Calculated properties

[harmonic transition-state theory on RPBE//rev-vdW-DF2] elementary step BBB* → B2* + B* at the Ni/Si-terminated (111) surface of NiSi (remark: the saddle has no imaginary mode on a rigid slab; the barrier may be too low, as DFT didn't follow the whole path): log10 of the reverse reaction rate per site in s⁻¹ at unit coverages and 300 °C = 2.7
[harmonic transition-state theory on r2SCAN+rVV10//rev-vdW-DF2] reaction P2* → 2 P* on Ni-terminated δ-Ni2Si(100) (axes b < a < c) (remark: the same calculation in rev-vdW-DF2 missed its lab check on barriers; the surface itself rearranges; the saddle has no imaginary mode on a rigid slab; the barrier may be too low, as DFT didn't follow the whole path): log10 of the reverse reaction rate per site in s⁻¹ at unit coverages and 300 °C = 6.1
[harmonic transition-state theory on r2SCAN+rVV10//rev-vdW-DF2] reaction CHC* → CH* + C* on Al-terminated θ-CuAl₂(001) (remark: the same calculation in rev-vdW-DF2 missed its lab check on barriers): log10 of the reverse reaction rate per site in s⁻¹ at unit coverages and 300 °C = -0.2
[harmonic transition-state theory on RPBE//rev-vdW-DF2] rearrangement of Ti(NH)F₃* into Ti(HF)NF₂* on the N/Ti termination of TiN(100) (remark: a bond is so stretched that an adsorbate may be little more than its pieces): log10 of the reverse rate constant in s⁻¹ at 300 °C = 13.1
[harmonic transition-state theory on RPBE//rev-vdW-DF2] the reaction Al(CH3)2ClF* + TiF3* → Ti(CH3)F3* + Al(CH3)ClF* on Al-terminated Al3Ti(110): log10 of the reverse reaction rate per site in s⁻¹ at unit coverages and 300 °C = -1.8
[harmonic transition-state theory on RPBE//rev-vdW-DF2] the reaction Mo(NH3)Br4* → MoBr4* + NH3* on Mo/N-terminated β-Mo2N(001) (remark: the program warned about an electronic state; no saddle was found on the path): log10 of the reverse reaction rate per site in s⁻¹ at unit coverages and 300 °C = 7.6
[harmonic transition-state theory on optB88-vdW//rev-vdW-DF2] TiF₄* + AlH₃* -> AlH₃F* + TiF₃* on γ-TiAl(110) with Al termination (remark: the same calculation in rev-vdW-DF2 missed its lab check on barriers; a bond is so stretched that an adsorbate may be little more than its pieces): log10 of the reverse reaction rate per site in s⁻¹ at unit coverages and 300 °C = 8.6
[harmonic transition-state theory on r2SCAN+rVV10//rev-vdW-DF2] the reaction SiHI2* → SiI2* + H* on Si-terminated C49-TiSi2(021) (axes a < c < b) (remark: the same calculation in rev-vdW-DF2 missed its lab check on barriers; an adsorbate has partly split; a lower path, on which other bonds change too, may exist): log10 of the reverse reaction rate per site in s⁻¹ at unit coverages and 300 °C = 6.4
[harmonic transition-state theory on RPBE//rev-vdW-DF2] the reaction C2H4* → 2 CH2* on Si-terminated tetragonal WSi2(112) (remark: the surface itself rearranges): log10 of the reverse reaction rate per site in s⁻¹ at unit coverages and 300 °C = 0.0
[harmonic transition-state theory on RPBE//rev-vdW-DF2] decomposition of surface-bound HCOOH to surface-bound CHOH and O on Rh(111) with 9.9 coadsorbed CO per nm², supercell area of 1.01 nm² (remark: the barrier may be too high, as the path starts above the reactants' lowest state): log10 of the reverse reaction rate per site in s⁻¹ at unit coverages and 300 °C = 5.0, log₁₀ of the reaction probability per gas-surface collision at 300 °C, without blocking by the layer = -28.3
[harmonic transition-state theory on r2SCAN+rVV10//rev-vdW-DF2] elementary step CH₃C* → CH₃* + C* on Al₃Sc(111) with mixed Al/Sc termination (remark: the same calculation in rev-vdW-DF2 missed its lab check on barriers; an adsorbed atom has sunk below the surface): log10 of the reverse reaction rate per site in s⁻¹ at unit coverages and 300 °C = -5.5
[harmonic transition-state theory on r2SCAN+rVV10//rev-vdW-DF2] surface reaction RuH(PF₂)(PF₃)_ads → RuH(PF₃)_ads + PF₂_ads over Ru(0001) (remark: the same calculation in rev-vdW-DF2 missed its lab check on barriers; a bond is so stretched that an adsorbate may be little more than its pieces; a ligand is bound by another atom than usual; the barrier may be too low, as DFT didn't follow the whole path; an earlier saddle may be higher): log10 of the reverse reaction rate per site in s⁻¹ at unit coverages and 300 °C = 4.6
[harmonic transition-state theory on rev-vdW-DF2] elementary step COH* + * → CO* + H* on Al₃Ta(110) with Al termination (remark: this method missed its lab check on barriers; a lower minimum than the products' lies just after the saddle): log10 of the reverse reaction rate per site in s⁻¹ at unit coverages and 300 °C = 1.5
[harmonic transition-state theory on r2SCAN+rVV10//rev-vdW-DF2] H₂* → 2 H* on Al/Rh-terminated RhAl(110) (remark: the same calculation in rev-vdW-DF2 missed its lab check on barriers; it probably has a faster way to split): log10 of the reverse reaction rate per site in s⁻¹ at unit coverages and 300 °C = 8.8, log10 of the reaction probability per incident gas molecule at 300 °C = 0.0
[harmonic transition-state theory on r2SCAN+rVV10//rev-vdW-DF2] reaction HCl* → Cl* + H* on Si-terminated tetragonal MoSi2(112) precovered with 8.1 Cl per nm², supercell area of 1.24 nm² (remark: the same calculation in rev-vdW-DF2 missed its lab check on clean surfaces' barriers; the surface itself rearranges; the layer has a lower arrangement that the search missed; counts from the reactant's rearranged layer; the top may be too high, as its layer is in a higher form than the reactant's; may include a further rebuilding of the surface): log10 of the reverse reaction rate per site in s⁻¹ at unit coverages and 300 °C = 3.9
[harmonic transition-state theory on rev-vdW-DF2] the reaction SiIOC(CH3)(CHC(CH3)(O))* → acac* + SiI* on Si-terminated IrSi(011) (axes b < a < c), acac: acetylacetonate (remark: this method missed its lab check on barriers; an adsorbate has partly split; a much lower path may exist): log10 of the reverse reaction rate per site in s⁻¹ at unit coverages and 300 °C = 9.8